Computed values

ScCdInO4 (R3m), (11-20) surface, 7.0 Å film / PBE / surface energy γ: 0.9 J m⁻²